Simulation summary

- InOTi$_3$ (111) surface [Pm$\bar{3}$m]: r²SCAN specific surface energy 1.4 J m-2